| formula | symmetry | case | functional | remark | result |
|---|---|---|---|---|---|
| diamond cubic silicon | Fd-3m | substitutional sulfur, charge +1, spin 1/2, about C3v symmetry, nucleus: Si with 4 Si at 2.35 to 2.37 Å, 3.76 Å from the atom with the most spin, mean of 6 alike | PBEsol on HSE06 geometries | the isotropic part lacks core polarization | isotropic part of the ²⁹Si hyperfine tensor -8.53 MHz; silicon-29 dipolar hyperfine coupling constant (A∥ − A_iso)/2 -0.50 MHz |
| ordinary carbon-carbon bond near the boundary between SiO2 and the polar faces of the 4H polytype of SiC (model 4) | - | 1.1 Å into the 4H-SiC from interface 1, the Si face, (0001), of 4H-SiC against SiO2, at a site bonded to 1 C + 3 Si | HISS | one site in one model; the defect moves or rebonds away from this site; the same calculation in HSE06 missed its lab check | Hubbard U of the defect level, U_eff, with q = +1 as the middle charge state -1.86 eV; Hubbard U of the defect level, U_eff, with q = 0 as the middle charge state 5.31 eV |
| gaseous SnHCl2 | - | name: dichlorohydridotin | ωB97M-V//ωB97X-D3(BJ) | - | cation relaxation energy (E_relaxed − E_neutral geometry) -1.02 eV; E(anion, optimized) − E(anion, neutral geometry) -0.71 eV |
| monoclinic arsenic selenide | P21/c | phosphorus at an interstitial site | r2SCAN+rVV10 | - | Bader charge on P for defect charge state q = +3 0.44 e; Bader charge on P for defect charge state q = +1 0.19 e; Bader charge on P for defect charge state q = 0 0.01 e; Bader charge on P for defect charge state q = -1 -0.09 e; Bader charge on P for defect charge state q = -3 0.00 e |